First-principles data

At the r2SCAN on r2SCAN+rVV10 geometries level, a surface Rh atom (bonded to 9 Rh, and to C and Mo of the adsorbate; 0.2 Å above the adsorbate-free surface's top heavy atom; one of 4 alike) beside reacted Mo(CO)6 (split into C4MoO4 (on Rh) and 2 × CO (on Rh)) on adsorbate-free Rh(111) (coverage 1.01 per nm²) (remark: other products may be lower) shows a Q_Bader of Rh (ground state) of 0.02 e, an atoms-in-molecules (AIM) charge on Rh with the core vacancy present and its charge counted of -0.09 e and a range of initial-state Rh 3d5/2 core-level shifts among like atoms (max − min) of 0.33 eV.